r²SCAN+rVV10 run on single Na adatom on monolayer MoS2 (remark: may depend on the cell and k-mesh) finished: adatom–S bond length (shortest) at the most stable site = 2.74 angstrom, height above the topmost atom of the clean surface at the most stable adsorption site = 2.01 angstrom, Bader charge at the lowest-energy site = 0.90 e, abs(ms) of the adatom from Hirshfeld partitioning, lowest-energy adsorption site = 0.00 Bohr magnetons